Computed values

According to r2SCAN meta-GGA, Ca_{Hf}-In_{Hf} in m-hafnium oxide has a pair binding energy ((Ca_{Hf}-In_{Hf})^{3-} formed from Ca_{Hf}^{2-} + In_{Hf}^{-}, > 0 is attractive) of -0.33 eV.